Simulation summary

Calculations on SiH3CH3* → SiH2CH3* + H* over Si-terminated tetragonal MoSi2(112) in the presence of 1.8 C6H6 per nm² (1.65 nm² cell) with rev-vdW-DF2 yield a Si-H distance in the transition state (breaking bond) of 1.71 Å, a magnitude of the transition state's imaginary frequency (rigid slab) of 258 cm-1, a net Bader charge on the adsorbate in the transition state of -0.29 e and a zero-point correction to the forward barrier of -0.06 eV.

Calculations on SiHBr3* → SiBr3* + H* on the Si/Ti-terminated C54-TiSi2(131) surface (lattice parameters a < b < c) with rev-vdW-DF2 (remark: it probably has a faster way to split) yield a Si-H distance in the transition state (breaking bond) of 1.59 Å, a magnitude of the transition state's imaginary frequency (rigid slab) of 187 cm-1, a net Bader charge on the adsorbate in the transition state of -0.34 e and a zero-point correction to the forward barrier of -0.07 eV.

With rev-vdW-DF2, we obtain for the reaction SiHCl3* → SiCl3* + H* on Si-terminated MnP-type RhSi(011) (axes b < a < c) precovered with 3.8 PF3 per nm² (1.58 nm² cell) a Si-H distance in the transition state (breaking bond) of 1.61 Å, a magnitude of the transition state's imaginary frequency (rigid slab) of 76 cm-1, a net Bader charge on the adsorbate in the transition state of 0.00 e and a zero-point correction to the forward barrier of -0.04 eV.